First-principles data

compound, space group, case, method, result
Ba8Sn3GeP8, P1, (001) in-plane biaxial strain of -1.6%, HSE06 hybrid DFT, calculated electronic band gap 0.80 eV
Fe3CoNi8, C2/m, -, DFT (PBEsol), magnetic moment per atom 1.24 μB/atom